Simulation summary

We ran DFT (r2SCAN) on the (001) surface of LiScF4 (I41/a) (7.5 Å film) and found that its surface energy σ is 0.53 J/m². When Ag2ThNa2Se4 (C2/m, #12) is calculated with hybrid DFT (HSE06), the theoretical minimum direct band gap is 2.012 eV. When the Bi2AgPt (10-10) surface (P-3m1, #164) (11.5 Å film) is calculated with hybrid DFT (HSE06), the density of states within about 0.2 eV of the Fermi energy is 0.336 states/eV per atom. When Mo6NbTa5 (Immm, #71) is calculated with SG4, the density of states within about 0.4 eV of the Fermi energy is 0.767 states/eV per atom.